{"compound": "Ca2CdSbP", "space_group": "Cmc21", "method": "r2SCAN with spin–orbit coupling", "valence spin splitting [meV]": 16, "valence spin splitting coefficient α [eV Å]": 0.80, "conduction spin splitting [meV]": 0.00}
{"compound": "cubic CsC10", "space_group": "#204", "method": "r2SCAN with spin–orbit coupling", "valence spin splitting [meV]": 0.00, "valence spin splitting coefficient α [eV Å]": 0.00, "conduction split off energy [eV]": 0.008, "conduction spin splitting [meV]": 0.00, "conduction spin splitting coefficient α [eV Å]": 0.00}
{"compound": "cubic SrLaMgTaO6", "space_group": "#216", "method": "r2SCAN with spin–orbit coupling", "valence spin splitting [meV]": 0.00, "conduction spin splitting [meV]": 0.00, "conduction spin splitting coefficient α [eV Å]": 0.06}
{"compound": "triclinic Sb(CH3)(N3)2", "space_group": "#2", "method": "r2SCAN with spin–orbit coupling", "valence spin splitting [meV]": 0.00, "valence spin splitting coefficient α [eV Å]": 0.00, "conduction spin splitting [meV]": 0.00, "conduction spin splitting coefficient α [eV Å]": 0.00}
{"compound": "monoclinic K3VO(CO3)(O2)2", "space_group": "#8", "method": "r2SCAN with spin–orbit coupling", "valence spin splitting [meV]": 0.00, "conduction spin splitting [meV]": 0.00}
{"compound": "LiTlPbF6", "space_group": "P312", "method": "r2SCAN with spin–orbit coupling", "valence spin splitting [meV]": 4, "conduction spin splitting [meV]": 12, "conduction spin splitting coefficient α [eV Å]": 0.23}
{"compound": "KNaY2Cl8", "space_group": "P2/m", "method": "r2SCAN with spin–orbit coupling", "valence spin splitting [meV]": 0.00, "valence spin splitting coefficient α [eV Å]": 0.00, "conduction spin splitting [meV]": 0.00, "conduction spin splitting coefficient α [eV Å]": 0.00}
{"compound": "Na2BeSe2", "space_group": "Ibam", "method": "r2SCAN with spin–orbit coupling", "valence spin splitting [meV]": 0.00, "valence spin splitting coefficient α [eV Å]": 0.00, "conduction spin splitting [meV]": 0.00, "conduction spin splitting coefficient α [eV Å]": 0.00}
{"compound": "orthorhombic Cu3NbTe2S2", "space_group": "#35", "method": "r2SCAN with spin–orbit coupling", "valence spin splitting [meV]": 7, "valence spin splitting coefficient α [eV Å]": 0.23, "conduction spin splitting [meV]": 0.00, "conduction spin splitting coefficient α [eV Å]": 0.07}
{"compound": "monoclinic Zr2ON2", "space_group": "#9", "method": "r2SCAN with spin–orbit coupling", "valence spin splitting [meV]": 7, "conduction spin splitting [meV]": 14}
{"compound": "Hg7P6Br4", "space_group": "P21/c", "method": "r2SCAN with spin–orbit coupling", "valence spin splitting [meV]": 0.00, "valence spin splitting coefficient α [eV Å]": 0.00, "conduction spin splitting [meV]": 0.00, "conduction spin splitting coefficient α [eV Å]": 0.00}
{"compound": "monoclinic C15H11AsOS2", "space_group": "#9", "method": "r2SCAN with spin–orbit coupling", "valence spin splitting [meV]": 0.00, "conduction spin splitting [meV]": 0.00}
{"compound": "orthorhombic Cu2SiSe2S", "space_group": "#36", "method": "r2SCAN with spin–orbit coupling", "valence spin splitting [meV]": 13, "conduction spin splitting [meV]": 2, "conduction spin splitting coefficient α [eV Å]": 0.16}
{"compound": "triclinic NaBeCl3", "space_group": "#2", "method": "r2SCAN with spin–orbit coupling", "valence spin splitting [meV]": 0.00, "valence spin splitting coefficient α [eV Å]": 0.00, "conduction spin splitting [meV]": 0.00, "conduction spin splitting coefficient α [eV Å]": 0.00}
{"compound": "Rb6MgBr8", "space_group": "Fm-3m", "method": "r2SCAN with spin–orbit coupling", "valence spin splitting [meV]": 0.00, "valence spin splitting coefficient α [eV Å]": 0.00, "conduction spin splitting [meV]": 0.00, "conduction spin splitting coefficient α [eV Å]": 0.00}
{"compound": "monoclinic CsSc5S8", "space_group": "#12", "method": "r2SCAN with spin–orbit coupling", "valence spin splitting [meV]": 0.00, "valence spin splitting coefficient α [eV Å]": 0.00, "conduction spin splitting [meV]": 0.00, "conduction spin splitting coefficient α [eV Å]": 0.00}
{"compound": "tetragonal RuIn3", "space_group": "#136", "method": "r2SCAN with spin–orbit coupling", "valence spin splitting [meV]": 0.00, "valence spin splitting coefficient α [eV Å]": 0.00, "conduction spin splitting [meV]": 0.00, "conduction spin splitting coefficient α [eV Å]": 0.00}
{"compound": "K2BiMoO4(PO4)", "space_group": "Ibca", "method": "r2SCAN with spin–orbit coupling", "valence spin splitting [meV]": 0.00, "valence spin splitting coefficient α [eV Å]": 0.00, "conduction spin splitting [meV]": 0.00, "conduction spin splitting coefficient α [eV Å]": 0.00}
{"compound": "triclinic Hf2ON2", "space_group": "#1", "method": "r2SCAN with spin–orbit coupling", "valence spin splitting [meV]": 16, "conduction spin splitting [meV]": 0.00}
{"compound": "monoclinic K2LiNbO4", "space_group": "#12", "method": "r2SCAN with spin–orbit coupling", "valence spin splitting [meV]": 0.00, "valence spin splitting coefficient α [eV Å]": 0.00, "conduction spin splitting [meV]": 0.00, "conduction spin splitting coefficient α [eV Å]": 0.00}
{"compound": "monoclinic CsBaF3", "space_group": "#15", "method": "r2SCAN with spin–orbit coupling", "valence spin splitting [meV]": 0.00, "valence spin splitting coefficient α [eV Å]": 0.00, "conduction spin splitting [meV]": 0.00, "conduction spin splitting coefficient α [eV Å]": 0.00}
{"compound": "trigonal RbKSn2As2", "space_group": "#156", "method": "r2SCAN with spin–orbit coupling", "valence spin splitting [meV]": 56, "conduction spin splitting [meV]": 10, "conduction spin splitting coefficient α [eV Å]": 0.63}
{"compound": "CsScP2SeS6", "space_group": "C2", "method": "r2SCAN with spin–orbit coupling", "valence spin splitting [meV]": 13, "valence spin splitting coefficient α [eV Å]": 0.10, "conduction spin splitting [meV]": 0.00, "conduction spin splitting coefficient α [eV Å]": 0.13}
{"compound": "trigonal Rb3SrHg2F9", "space_group": "#164", "method": "r2SCAN with spin–orbit coupling", "valence spin splitting [meV]": 0.00, "valence spin splitting coefficient α [eV Å]": 0.00, "conduction spin splitting [meV]": 0.00, "conduction spin splitting coefficient α [eV Å]": 0.00}
{"compound": "KNbH2Cl8", "space_group": "P-1", "method": "r2SCAN with spin–orbit coupling", "valence spin splitting [meV]": 0.00, "valence spin splitting coefficient α [eV Å]": 0.00, "conduction spin splitting [meV]": 0.00, "conduction spin splitting coefficient α [eV Å]": 0.00}
{"compound": "monoclinic BiIn3Se6", "space_group": "#11", "method": "r2SCAN with spin–orbit coupling", "valence spin splitting [meV]": 0.00, "valence spin splitting coefficient α [eV Å]": 0.00, "conduction spin splitting [meV]": 0.00, "conduction spin splitting coefficient α [eV Å]": 0.00}
{"compound": "monoclinic Na5AuSe12", "space_group": "#4", "method": "r2SCAN with spin–orbit coupling", "valence spin splitting [meV]": 19, "conduction spin splitting [meV]": 4}
{"compound": "triclinic Na2CuInF8", "space_group": "#2", "method": "r2SCAN with spin–orbit coupling", "valence spin splitting [meV]": 0.00, "valence spin splitting coefficient α [eV Å]": 0.00, "conduction spin splitting [meV]": 0.00, "conduction spin splitting coefficient α [eV Å]": 0.00}
{"compound": "orthorhombic K2Na2Sb2F10·3H2O", "space_group": "#63", "method": "r2SCAN with spin–orbit coupling", "valence spin splitting [meV]": 0.00, "valence spin splitting coefficient α [eV Å]": 0.00, "conduction spin splitting [meV]": 0.00, "conduction spin splitting coefficient α [eV Å]": 0.00}
{"compound": "monoclinic Cs4AuI2Br", "space_group": "#10", "method": "r2SCAN with spin–orbit coupling", "valence spin splitting [meV]": 0.00, "valence spin splitting coefficient α [eV Å]": 0.00, "conduction spin splitting [meV]": 0.00, "conduction spin splitting coefficient α [eV Å]": 0.00}
{"compound": "orthorhombic La2InGaSe5", "space_group": "#36", "method": "r2SCAN with spin–orbit coupling", "valence spin splitting [meV]": 0.00, "conduction spin splitting [meV]": 0.00, "conduction spin splitting coefficient α [eV Å]": 0.26}
{"compound": "CaPb2UO6", "space_group": "P21/c", "method": "r2SCAN with spin–orbit coupling", "valence spin splitting [meV]": 0.00, "valence spin splitting coefficient α [eV Å]": 0.00, "conduction spin splitting [meV]": 0.00, "conduction spin splitting coefficient α [eV Å]": 0.00}